DFT results

According to DD-PBE0 on HSE06 geometries, a nearest-neighbor Ca_Al–Cuᵢ pair in alpha-Al₂O₃ (charge +1, spin 1/2, about C1 symmetry, nucleus: O with 4 Al at 1.88 to 2.09 Å and 1 Cu at 2.02 Å, 2.02 Å from the atom with the most spin) has an isotropic ¹⁷O hyperfine coupling a of -12.9 MHz, an axial ¹⁷O hyperfine coupling b (A∥ = a + 2b) of -6.18 MHz, a quadrupole coupling eQVzz/h of ¹⁷O of 1.79 MHz and a net spin on the atom (in its Voronoi cell) of 0.026 electrons.
At the DD-PBE0 on HSE06 geometries level, F on O's site next to Sc on Hf's site in HfZrO4 (space group Pc) (polar orthorhombic phase, Hf and Zr in alternate (001) planes, charge -1, spin 1/2, on the O site with 2 Hf and 1 Zr at a mean 2.11 Å, about C1 symmetry, nucleus: O with 2 Hf at 2.03 to 2.16 Å and 1 Zr at 2.12 Å, 3.51 Å from the atom with the most spin) shows an isotropic ¹⁷O hyperfine coupling a of -22.1 MHz, an axial ¹⁷O hyperfine coupling b (A∥ = a + 2b) of -3.38 MHz, a quadrupole coupling eQVzz/h of ¹⁷O of 1.70 MHz and a net spin on the atom (in its Voronoi cell) of 0.052 electrons.
At the DD-PBE0 on HSE06 geometries level, a nearest-neighbor Li_Ga–Zr_Ga pair in beta-Ga₂O₃ (charge 0, spin 1/2, on the Ga site with 4 O at a mean 1.84 Å and the Ga site with 6 O at a mean 2.00 Å, about C1 symmetry, nucleus: O with 2 Ga at 1.89 to 2.00 Å and 1 Li at 1.94 Å, with the most spin) shows an isotropic ¹⁷O hyperfine coupling a of -61.9 MHz, an axial ¹⁷O hyperfine coupling b (A∥ = a + 2b) of -128 MHz, a quadrupole coupling eQVzz/h of ¹⁷O of -12.7 MHz and a net spin on the atom (in its Voronoi cell) of 0.835 electrons.
At the HSE06 level, C on O's site next to Sc on Zr's site in monoclinic ZrO2 (space group P21/c) (charge +1, spin 1, on the O site with 3 Zr at a mean 2.09 Å, about C1 symmetry, nucleus: O with 3 Zr at 2.04 to 2.13 Å, 2.74 Å from the atom with the most spin) shows an isotropic ¹⁷O hyperfine coupling a of -8.23 MHz, an axial ¹⁷O hyperfine coupling b (A∥ = a + 2b) of -3.35 MHz, a quadrupole coupling eQVzz/h of ¹⁷O of -0.69 MHz, a field-gradient asymmetry η of 0.69, a net spin on the atom (in its Voronoi cell) of 0.045 electrons and a net s spin on the atom (in its PAW sphere) of 0.002 electrons.
At the DD-PBE0 on HSE06 geometries level, a nearest-neighbor Al_Ti–Hᵢ pair in rutile (TiO₂) (charge -1, spin 1/2, about C1 symmetry, nucleus: O with 3 Ti at 1.88 to 2.03 Å, 2.03 Å from the atom with the most spin) shows an isotropic ¹⁷O hyperfine coupling a of 5.01 MHz, an axial ¹⁷O hyperfine coupling b (A∥ = a + 2b) of -2.32 MHz, a quadrupole coupling eQVzz/h of ¹⁷O of 1.23 MHz and a net spin on the atom (in its Voronoi cell) of 0.013 electrons.
According to r2SCAN on HSE06 geometries, Co_Hf in zircon-type HfSiO₄ (charge +1, spin 3, about C1 symmetry, nucleus: O with 1 Si at 1.62 Å, 1 Co at 2.03 Å and 1 Hf at 2.11 Å, 2.03 Å from the atom with the most spin) (remark: a lower, rearranged state exists; the ground state is unsure; in a test radical the isotropic part was over 25% off the all-electron value) has an isotropic ¹⁷O hyperfine coupling a of -10.6 MHz and an axial ¹⁷O hyperfine coupling b (A∥ = a + 2b) of -4.64 MHz.
At the PBEsol on HSE06 geometries level, a nearest-neighbor Hf_Si–Hf_Si pair in alpha-quartz SiO₂ (space group P3₂21, no. 154) (charge -1, spin 1/2, about C1 symmetry, nucleus: O with 1 Si at 1.59 Å and 1 Hf at 1.95 Å, 1.95 Å from the atom with the most spin) shows an isotropic ¹⁷O hyperfine coupling a of -22.1 MHz, an axial ¹⁷O hyperfine coupling b (A∥ = a + 2b) of -1.94 MHz, a quadrupole coupling eQVzz/h of ¹⁷O of -2.52 MHz and a net spin on the atom (in its Voronoi cell) of 0.021 electrons.
At the DD-PBE0 on HSE06 geometries level, a nearest-neighbor Mg_Hf–Vac_O pair in o-HfO₂ (space group Pca2₁, no. 29) (charge +1, spin 1/2, on the O site with 3 Hf at a mean 2.10 Å, about C1 symmetry, nucleus: O with 2 Hf at 2.14 to 2.24 Å and 1 Mg at 2.24 Å, with the most spin) (remark: this charge is never the stable one; the electron may be partly the host's own) shows an isotropic ¹⁷O hyperfine coupling a of -44.6 MHz, an axial ¹⁷O hyperfine coupling b (A∥ = a + 2b) of -123 MHz, a quadrupole coupling eQVzz/h of ¹⁷O of -13.9 MHz and a net spin on the atom (in its Voronoi cell) of 0.815 electrons.
According to r2SCAN on HSE06 geometries, Y_Ge in rutile GeO₂ (charge +1, spin 1, about C2v symmetry, nucleus: O with 2 Ge at 1.94 to 1.98 Å and 1 Y at 2.32 Å, with the most spin, mean of 2 alike) (remark: in a test radical the isotropic part was over 25% off the all-electron value) has an isotropic ¹⁷O hyperfine coupling a of -37.9 MHz and an axial ¹⁷O hyperfine coupling b (A∥ = a + 2b) of -47.4 MHz.
According to DD-PBE0 on HSE06 geometries, Y_Zr in zircon-type ZrSiO₄ (charge +1, spin 1, about C1 symmetry, nucleus: O with 1 Si at 1.60 Å, 1 Zr at 2.17 Å and 1 Y at 2.34 Å, 3.15 Å from the atom with the most spin) has an isotropic ¹⁷O hyperfine coupling a of -1.82 MHz, an axial ¹⁷O hyperfine coupling b (A∥ = a + 2b) of -5.96 MHz, a quadrupole coupling eQVzz/h of ¹⁷O of 3.53 MHz and a net spin on the atom (in its Voronoi cell) of 0.065 electrons.
At the HSE06 level, a nearest-neighbor Zr_La–Vac_O pair in hexagonal La₂O₃ (space group P-3m1, no. 164) (charge +2, spin 1/2, on the O site with 4 La at a mean 2.39 Å, about C3v symmetry, nucleus: O with 6 La at 2.59 to 2.82 Å, 2.59 Å from the atom with the most spin, mean of 3 alike) shows an isotropic ¹⁷O hyperfine coupling a of -6.14 MHz, an axial ¹⁷O hyperfine coupling b (A∥ = a + 2b) of -0.83 MHz, a quadrupole coupling eQVzz/h of ¹⁷O of 0.59 MHz, a field-gradient asymmetry η of 0.14, a net spin on the atom (in its Voronoi cell) of 0.008 electrons and a net s spin on the atom (in its PAW sphere) of 0.001 electrons.
At the HSE06 level, a nearest-neighbor Al_Y–N_O pair in cubic Y₂O₃ (space group Ia-3, no. 206) (charge 0, spin 1/2, on the Y site with 6 O at a mean 2.28 Å, about C1 symmetry, nucleus: O with 1 Al at 1.85 Å and 3 Y at 2.33 to 2.41 Å, 2.9 Å from the atom with the most spin) shows an isotropic ¹⁷O hyperfine coupling a of -5.54 MHz, an axial ¹⁷O hyperfine coupling b (A∥ = a + 2b) of -3.29 MHz, a quadrupole coupling eQVzz/h of ¹⁷O of -1.63 MHz, a field-gradient asymmetry η of 0.53, a net spin on the atom (in its Voronoi cell) of 0.018 electrons and a net s spin on the atom (in its PAW sphere) of 0.001 electrons.